First-principles data

| Crystal | System | Functional | Remark | Total electron ionization cross section at 10 eV [Å²] | Total electron ionization cross section at 12 eV [Å²] | Total electron ionization cross section at 15 eV [Å²] | Total electron ionization cross section at 20 eV [Å²] | Total electron ionization cross section at 30 eV [Å²] | Total electron ionization cross section at 50 eV [Å²] |
|---|---|---|---|---|---|---|---|---|---|
| gaseous SnH3(NHtBu) | name: (tert-butylamido)trihydridotin | binary-encounter-Bethe (BEB) theory on G0W0 levels//ωB97X-D3(BJ) | not checked against measurements | 0.206 | 0.671 | 2.93 | 7.61 | 14.1 | 18.9 |
| gaseous ZrH(NHMe)3 | name: hydridotris(methylamido)zirconium | binary-encounter-Bethe (BEB) theory on G0W0 levels//ωB97X-D3(BJ) | not checked against measurements | 0.631 | 2.06 | 4.68 | 9.81 | 16.7 | 22.2 |